DFT results

At the PBE+D3(BJ) level, Cd2ZnCl6 (P-3m1) (+4.5% [11-20] uniaxial strain) shows an elastic strain energy of 4.590 meV per atom and an applied uniaxial stress (σ > 0 for tension) of 1.309 GPa.

According to SevenNet-0 (machine-learned potential), InGaPSb (Pm) (-1.5% equibiaxial strain in (001)) has an elastic strain energy of 2.741 meV per atom and a ⟨σ∥⟩ (tension positive) of -1.048 GPa.

At the PET-OMAD-S (machine-learned potential) level, SnGeO4 (I-4m2) (+1.2% [001] uniaxial strain) shows an elastic strain energy of 0.795 meV per atom and an applied uniaxial stress (σ > 0 for tension) of 1.751 GPa.

According to EAM (force field), FePtNi2 (R-3m) (-0.5% [0001] uniaxial strain) has an elastic strain energy of 0.198 meV per atom and an applied uniaxial stress (σ > 0 for tension) of -1.065 GPa.